Chlorine diffusing interstitially in zinc-blende ZnS [F-43m, #216] (q=+1) was studied in r2SCAN, where its migration barrier in all three dimensions equals 0.72 eV.

N on Te's site in Zn2TeSe [P-4m2] (in the growth that favours it most) was studied in r2SCAN+rVV10 with HSE06 band edges, where its midgap formation energy equals 1.47 eV.

Within HSE06, the (001) surface of La2N2Se [C2/c, #15] (outermost layer N, subsurface La, from the bulk band edges) is found to have an EA of 2.8 eV.

Within r2SCAN+rVV10 with HSE06 band edges, substitutional silicon on the aluminum site in AlCdCuTe3 [Cm, #8] (remark: further charges may be stable) is found to have a zero-phonon line for hole capture in charge state -1 of 0.93 eV, a d_FC (hole capture, initial charge state -1) of 0.49 eV, an emission peak energy for radiative hole capture in charge state -1 of 0.44 eV and a luminescence band width at 300 K for capture of a hole by the defect with charge -1 of 0.38 eV.

A silver-on-magnesium antisite in SnMgAg2S4 [I-4, #82] (growth conditions giving the lowest defect formation energy) was studied in r2SCAN with HSE06 band edges (remark: further charges may be stable), where its midgap formation energy equals 0.34 eV.

Substitutional nitrogen on the sulfur site in sulvanite VCu3S4 was studied in r2SCAN with HSE06 band edges (remark: further charges may be stable), where its unpaired electron count at charge 0 equals 1 and its unpaired electron count at charge -1 equals 0.00.

The (10-14) surface of BeB12C2 [R-3m, #166] (outermost layer 3 B, subsurface 3 B and C, from the bulk band edges) was studied in HSE06, where its ionization potential equals 6.0 eV.

A random mixed crystal of Ca0.75Sr0.25MoO4 [I41/a, #88] was studied in r2SCAN, where its atomic volume equals 13 A^3/atom.